r2SCAN ΔSCF on r2SCAN+rVV10 geometries gives a surface O atom (bonded to H and 2 Hf; 0.4 Å below the adsorbate-free surface's top heavy atom) beside reacted MeOH (split into CH3O (on Hf) and H (on O)) on clean amorphous HfO<sub>2</sub> (surface coverage 0.84 nm⁻²) (remark: its lab check passed, but had no case like this; one small patch, and a learned potential made the glass; other products may be lower) a core-level O 1s binding energy (from the vacuum level of the adsorbate-free surface, calibrated to one measured line) of 537.28 eV, a core-level O 1s binding-energy shift (relative to the substrate's own line) of 1.67 eV, an initial-state part of the O 1s shift (relative to the substrate's own line) of 0.56 eV and a final-state (screening) part of the O 1s shift (relative to the substrate's own line) of 1.11 eV.
PBEsol ΔSCF on r2SCAN+rVV10 geometries predicts that a surface O atom (bonded to H and 2 Al, and to Mg of the adsorbate; donating 2 H bonds to O; level with the adsorbate-free surface's top heavy atom; one of 3 alike) beside intact adsorbed MgCp2 on hydroxylated α-Al2O3(0001), with 15.3 bridging OH per nm² (coverage 0.73 per nm²) (remark: its lab check passed, but had no case like this; partly dissociated, with a bond stretched by over 18%) has a core-level O 1s binding energy (from the vacuum level of the adsorbate-free surface, calibrated to one measured line) of 535.80 eV and a core-level O 1s binding-energy shift (relative to the substrate's own line) of 1.45 eV.